* tetragonal NbSiAs in P4/nmm, (1 0 0) surface, film 5.2 angstroms in thickness: GGA-PBE density of states within about 0.2 eV of the Fermi level 0.814 states/eV per atom
* tetragonal Ni2YB2C in I4/mmm, (1 0 0) surface, film 5.3 angstroms in thickness: GGA-PBE density of states within about 0.2 eV of the Fermi level 0.549 states/eV per atom
* ThNi in Pnma, (100) surface, 13.9 Å film: r²SCAN density of states within about 0.2 eV of the Fermi level 0.876 states/eV per atom
* Ga2SbAs in P4mm: DFT-LDA (remark: doubtful) density of states within about 0.2 eV of the Fermi level 0.248 states/eV per atom, mean Fermi velocity 5.261 10⁵ m/s
* rock salt TaC, (1 1 0) surface, film 11.0 angstroms in thickness: r²SCAN density of states within about 0.2 eV of the Fermi level 0.335 states/eV per atom
* tetragonal lithium cobalt arsenide LiCoAs in P4/nmm: GGA-PBEsol density of states within about 0.2 eV of the Fermi level 0.735 states/eV per atom
* monoclinic hafnium niobium nitride Hf3NbN4 in C2/m: GGA-PBE density of states within about 0.2 eV of the Fermi level 0.329 states/eV per atom
* monoclinic SbGaSe2Te in C2/m, nanosheet, layer count 1: r2SCAN+rVV10 density of states within about 0.2 eV of the Fermi level 0.280 states/eV per atom
* Sn, (001) film, about 9 Å thick: r²SCAN density of states within about 0.2 eV of the Fermi level 0.500 states/eV per atom
* L10 FeNi, (1 1 0) surface, film 10.7 angstroms in thickness: rVV10 (remark: doubtful) density of states within about 0.2 eV of the Fermi level 0.927 states/eV per atom, spin polarisation near the Fermi level -54.63 %
* monoclinic NiPdGeSi in P21/m, (0 1 0) surface, film 6.9 angstroms in thickness: r2SCAN+rVV10 density of states within about 0.2 eV of the Fermi level 0.437 states/eV per atom
* rhombohedral lanthanum cobalt germanide LaCo2Ge in R-3m, (11-20) surface, film 8.1 angstroms in thickness: r²SCAN density of states within about 0.2 eV of the Fermi level 1.051 states/eV per atom
* HfZrN2 in P4/mmm: GGA-PBE density of states within about 0.2 eV of the Fermi level 0.312 states/eV per atom, mean Fermi velocity 10.11 10⁵ m/s
* WFeCo2P2 in Pmn21, (100) surface, 3.6 Å film: GGA-PBEsol density of states within about 0.2 eV of the Fermi level 1.011 states/eV per atom, spin polarisation near the Fermi level -32.32 %, largest spin moment on one atom 2.081 μB
* monoclinic TaHf3S3Se5 in Pm, nanosheet, layer count 1: vdW-DF-cx density of states within about 0.2 eV of the Fermi level 0.297 states/eV per atom
* monoclinic cobalt nickel silicide CoNiSi4 in C2/m, (1 0 0) surface, film 12.3 angstroms in thickness: DFT-LDA density of states within about 0.2 eV of the Fermi level 0.266 states/eV per atom